Simulation summary

Task: estimate the PBE+D3(BJ) result for a 2D slab of 1T-hafnium diselenide (#164) (4 layers).
Answer: ionisation energy 5.43 eV

Task: estimate the vdW-DF-cx result for a (11-20)-oriented rhombohedral PbSSeSn surface (#160) (8.4 Å film).
Answer: ionisation energy 4.42 eV